Simulation summary

Compound, Method, "d_reactant(N-Cl), leaving ligand [angstrom]", Wiberg-Mayer bond order to the leaving group (total), Relaxed force constant (1/compliance constant) of the scissile bond [N/m], Atoms-in-molecules (AIM) charge on the leaving ligand in the reactant [e], Vertical electronic dissociation energy (unrelaxed fragments) [kJ mol⁻¹]
gas-phase reaction NFCl2 → NFCl + Cl, PBE0-D3(BJ), 1.744, 1.00, 238, 0.10, 154